First-principles data

| crystal | case | method | remark | barrier ZPE correction (referenced to the adsorbed initial state) [eV] | transition-state ZPVE relative to that of the separated reactants [eV] |
|---|---|---|---|---|---|
| fluorine-passivated Si0.5Ge0.5(100)-2×1 surface with a single F bonded to every dimer atom | etch step F2(g) → F (on a further Ge and a further Si) + F (on the site's neighbour Si), with the surface's Ge-Si parted (the first reaction of F2 near the Ge-Si back bond of (*Ge)(*Si)(*SiF)GeF), at a site with one Ge that starts bonded to F at 1.75, Si at 2.40, Si at 2.47 and Ge at 2.44 Å, 1.22 nm² cell | r2SCAN+rVV10 | one random arrangement of the alloy; the saddle may be that of another motion | -0.01 | 0.01 |